DFT results

LDA gives InPdZr<sub>2</sub> [P4/mmm] a density of states within about 0.2 eV of the Fermi energy of 0.766 states/eV per atom and an average Fermi velocity of 3.757 10⁵ m/s. HSEsol+SOC predicts that Ti2TaNbRu4 [P4/mmm] has a density of states within about 0.2 eV of the Fermi energy of 0.442 states/eV per atom.